ZrTiPd2, (110) film, about 13 Å thick (on the ordered crystal's own axes)
functional: v2-sregTM
work function: 3.96 eV

intermetallic V2Al3 in P4/m, (110) surface, d_slab = 8.5 Å
functional: optB86b-vdW
work function: 4.20 eV

intermetallic Mg3TiNi4 in P4/mmm, (110) surface, d_slab = 4.2 Å
functional: r²SCAN
work function: 3.62 eV

intermetallic Mn4FePtNi4 in P4/m, (110) surface, d_slab = 4.7 Å
functional: r²SCAN
work function: 3.94 eV

intermetallic BaCuSn2 in Cmcm, (001) surface, d_slab = 9.2 Å
functional: PBEsol
work function: 3.71 eV

intermetallic AgCu9 in P4/mmm, (110) surface, d_slab = 7.3 Å
functional: r²SCAN
work function: 4.57 eV

La3NiSn in P63/mmc, (10-10) surface, 12.8 Å film
functional: HISS
work function: 3.04 eV

Ti5ZnSb2 in I4/mcm, (101) surface, 11.4 Å film
functional: PBEsol
work function: 3.82 eV

intermetallic Sc3Zr2Co2 in C2/m, (001) surface, d_slab = 14.9 Å
functional: r²SCAN
work function: 2.72 eV

LaZr8 in I4/mmm, (001) surface, 4.5 Å film
functional: r²SCAN
work function: 3.59 eV

intermetallic YRh2Zn2 in P4/mbm, (100) surface, d_slab = 18.0 Å
functional: r²SCAN+D3(BJ)
work function: 4.39 eV

Pd7SnP2 (palladium tin phosphide) in Fmmm, (110) surface, d_slab = 7.9 Å
functional: HISS
work function: 4.68 eV

NiNb2S4Se2 in C2/m, free-standing 2D crystal, 2-layer stack
functional: HSE06+D3(BJ)
remark: doubtful
work function: 5.54 eV

intermetallic Ta2Nb2Ru in I4/mmm, (110) surface, d_slab = 6.8 Å
functional: PBEsol
work function: 4.56 eV

intermetallic LaPtPdGa2 in P4/nmm, (100) surface, d_slab = 6.5 Å
functional: r²SCAN
work function: 3.81 eV

intermetallic VCr8 in I4/mmm, (100) surface, d_slab = 17.0 Å
functional: r²SCAN+rVV10
remark: doubtful: a missing or small moment may come from starting with too little spin, or none
work function: 4.42 eV

Pd3Se2 in Cmcm, (100) surface, 3.6 Å film
functional: r²SCAN+SOC
work function: 4.99 eV

intermetallic YAu in Cmcm, (100) surface, d_slab = 9.2 Å
functional: HSE06
work function: 3.13 eV

intermetallic MgLaZn2In in I-4m2, (100) surface, d_slab = 8.8 Å
functional: HSE06
work function: 3.56 eV

intermetallic AuZn2Ga in P4/mmm, (110) surface, d_slab = 9.8 Å
functional: r²SCAN
work function: 4.35 eV

intermetallic La3Zn2 in I4/mmm, (101) surface, d_slab = 7.3 Å
functional: LDA
work function: 3.24 eV

Sr2CuO2ClBr in I4mm, (100) surface, d_slab = 5.9 Å
functional: PBEsol
work function: 4.50 eV

intermetallic AuCu3Sn2Bi2 in P3m1, (11-20) surface, d_slab = 10.7 Å
functional: r²SCAN
work function: 4.38 eV

La2Au2Al in P4/mbm, (101) surface, 10.8 Å film
functional: PBEsol
work function: 2.91 eV